TbNi12B6 (space group #166) / r2SCAN meta-GGA / formation enthalpy -0.40 eV atom⁻¹
YNi2B2C (space group #139) / r2SCAN meta-GGA / average volume per atom 10.7 A^3/atom
BaAcAl6 (space group #38) / r2SCAN meta-GGA / formation enthalpy -0.33 eV atom⁻¹
AcPtSn (space group #109) / r2SCAN+rVV10 / net spin moment 0.00 μ_B/atom
Si: the Si(001) surface with 1 Cl and 2 F added, and 1 Si removed, structure 6180ec / our DFT code (PBEsol) / total energy change from the initial state -0.77 eV
CsNi3Sn5 (space group #191) / DFT (PBE) / density ρ 6.16 g cm⁻³ / ΔE vs. competing phases 25 meV atom⁻¹ / E_coh per atom 3.65 eV atom⁻¹ / DOS at EF 0.64 per eV per atom
scheelite-type KTcO4 (space group #88) / derived from our DFT code (HSE06), and from the study of self-trapping (r2SCAN, with the carrier's self-interaction removed) / computed band gap Eg less the depth of the STH state 2.64 eV
Rh2FeIn (space group #225) / r2SCAN meta-GGA / average volume per atom 14.9 A^3/atom
ScGaS3 (space group #164) / r2SCAN+rVV10 / average volume per atom 21.6 A^3/atom
BP with 10^17.4 beryllium dopant atoms per cubic centimetre, synthesized at 1100 °C with the anion share set to 0 / VASP (PBEsol) / log10 of the p-type carrier density in 1/cm³ 17.31 / acceptor ionization energy 0.0710 eV / log10 of the solubility limit in cm⁻³ 19.59 / solute supersaturation Δμ -0.747 eV
Ca2SnS4 (space group #65) / r2SCAN meta-GGA / formation enthalpy -1.60 eV atom⁻¹
ReFe4Ir (space group #65) / r2SCAN meta-GGA / net spin moment 0.00 μ_B/atom